DFT results

Formula; Space group; Case; Functional; Remark; Result
GaMgF5; C2/c, no. 15; biaxially strained by -3.6% in the (100) plane; evGW0@r²SCAN; -; calculated minimum direct band gap 10.89 eV
AlW8; Immm, no. 71; -; GGA-PBEsol; doubtful: it relaxed to a cell whose proportions differ from the given one's by over 8%; electronic DOS in a window of about ±0.2 eV centered on the Fermi energy 0.539 states/eV per atom
ReCs2Cl6; Fm-3m, no. 225; -; GW (G0W0@r²SCAN); -; "onset energy of strong light absorption (abs. coeff. 10/μm) 5.539 eV; power reflection coefficient at 589 nm 7.657 %; RI at 589 nm 1.765; extinction coefficient k at 589 nm 0.000; RI at 193 nm 1.275; extinction coefficient k at 193 nm 0.480"
Au2Pd6Cr; C2/m, no. 12; -; r²SCAN; -; "electronic DOS in a window of about ±0.2 eV centered on the Fermi energy 1.113 states/eV per atom; spin polarisation near the Fermi level 41.79 %; largest local spin magnetic moment μ_spin 3.554 μB"